reaction Ru(dmpd)* + O* → Ru* + CH3C(CH2)CHC(CH3)CH2O* on Ru(0001), dmpd: 2,4-dimethylpentadienyl / harmonic transition-state theory on RPBE//rev-vdW-DF2 (remark: the saddle is only one stage's, and another may be higher; DFT didn't follow the whole path; the saddle is mainly another motion than the bond's breaking) / log10 of the forward rate constant in s⁻¹ at 200 °C, per site at unit coverages: -14.6 / log10 of the forward rate constant in s⁻¹ at 300 °C, per site at unit coverages: -9.9 / log10 of the forward rate constant in s⁻¹ at 400 °C, per site at unit coverages: -6.6 / log10 kb (s⁻¹ per site, unit coverages) at 300 °C: 1.0
loss of one H atom from adsorbed HCOOH to the Mo(110) surface, leaving HCOO* and H*, at a fluorine precoverage of 7.1 atoms per nm², 1.12 nm² cell / harmonic transition-state theory on RPBE//rev-vdW-DF2 (remark: the layer rearranges into a higher form than its reference, and a lower one may exist; further bonds break past the saddle) / log10 of the rate constant of the forward reaction in s⁻¹ at 200 °C: 6.6 / log10 of the rate constant of the forward reaction in s⁻¹ at 300 °C: 7.7 / log10 of the rate constant of the forward reaction in s⁻¹ at 400 °C: 8.6 / log10 kb (s⁻¹ per site, unit coverages) at 300 °C: 0.6
reaction Rh(acac)(cod)* → Rh(CH3C(O)CHC(CH2)O)(cod)* + H* on Rh(111) precovered with 10.2 Si per nm², 1.57 nm² cell, acac: acetylacetonate, cod: 1,5-cyclooctadiene / harmonic transition-state theory on RPBE//rev-vdW-DF2 (remark: a bond is so stretched that an adsorbate may be little more than its pieces; an adsorbed state may be short-lived; the barrier may be far too high, as the path may not begin at the reactant's lowest pose; only an estimate, as no saddle converged; may be too fast, as any rise to the separated fragments isn't counted) / log10 of the rate constant of the forward reaction in s⁻¹ at 200 °C: -1.6 / log10 of the rate constant of the forward reaction in s⁻¹ at 300 °C: 0.8 / log10 of the rate constant of the forward reaction in s⁻¹ at 400 °C: 2.4
ligand dissociation Cu(P(CH3)3)* → Cu* + P(CH3)3* on the Al-terminated (001) face of θ-CuAl2 / harmonic transition-state theory on rev-vdW-DF2 (remark: this method missed its lab check on barriers) / log10 of the rate constant of the forward reaction in s⁻¹ at 200 °C: 4.7 / log10 of the rate constant of the forward reaction in s⁻¹ at 300 °C: 6.1 / log10 of the rate constant of the forward reaction in s⁻¹ at 400 °C: 7.0
the reaction CH3C(CH2)NH* → CH3C(CH2)N* + H* on Si-terminated NiSi2(111) / harmonic transition-state theory on r2SCAN+rVV10//rev-vdW-DF2 (remark: the same calculation in rev-vdW-DF2 missed its lab check on barriers) / log10 of the rate constant of the forward reaction in s⁻¹ at 200 °C: 0.9 / log10 of the rate constant of the forward reaction in s⁻¹ at 300 °C: 3.0 / log10 of the rate constant of the forward reaction in s⁻¹ at 400 °C: 4.4 / log10 kb (s⁻¹ per site, unit coverages) at 300 °C: 2.8
the reaction cyclo[C(CHCH)CHCHCHCH]* + O* → cyclo[C(CHCH)CCHCHCH]* + OH* on Ir(211) / harmonic transition-state theory on rev-vdW-DF2 (remark: this method missed its lab check on barriers) / log10 of the forward rate constant in s⁻¹ at 200 °C, per site at unit coverages: -5.7 / log10 of the forward rate constant in s⁻¹ at 300 °C, per site at unit coverages: -2.4 / log10 of the forward rate constant in s⁻¹ at 400 °C, per site at unit coverages: -0.1 / log10 kb (s⁻¹ per site, unit coverages) at 300 °C: -2.8
the reaction SiCl3OC(CH3)(CHC(CH3)(O))* → SiCl2OC(CH3)(CHC(CH3)(O))* + Cl* on Si-terminated IrSi(011) (axes b < a < c) / harmonic transition-state theory on rev-vdW-DF2 (remark: this method missed its lab check on barriers; a lower, chelated state may have been missed) / log10 of the rate constant of the forward reaction in s⁻¹ at 200 °C: 4.2 / log10 of the rate constant of the forward reaction in s⁻¹ at 300 °C: 5.6 / log10 of the rate constant of the forward reaction in s⁻¹ at 400 °C: 6.6
the reaction Ta(CH3)2(NH2)Cl2* → Ta(CH3)2(NH)Cl2* + H* on N-terminated ε-TaN(10-11) / harmonic transition-state theory on r2SCAN+rVV10//rev-vdW-DF2 (remark: the same calculation in rev-vdW-DF2 missed its lab check on barriers; a reactant or product has no intact minimum) / log10 of the rate constant of the forward reaction in s⁻¹ at 200 °C: 2.9 / log10 of the rate constant of the forward reaction in s⁻¹ at 300 °C: 4.9 / log10 of the rate constant of the forward reaction in s⁻¹ at 400 °C: 6.4